{"formula": "scandium thallium sulfide ScTlS2", "sg": "P63/mmc", "case": "(11-20) surface, film thickness 7.5 Å", "xc": "DFT (LDA)", "E_vac − E_VBM [eV]": 5.0}